Crystal, Method, Remark, "Surface reaction energy ΔE, each adsorbate in its own cell [eV]"
CH2NH(a) → CHNH(a) + H(a) on the Ru(10-11) facet, optB88-vdW//rev-vdW-DF2, not checked against measurements, -0.50
Mo(C2H5)F4(a) → Mo(C2H4)F4(a) + H(a) on the Mo(110) facet, optB88-vdW//rev-vdW-DF2, this method puts whole depositions too far uphill, -0.73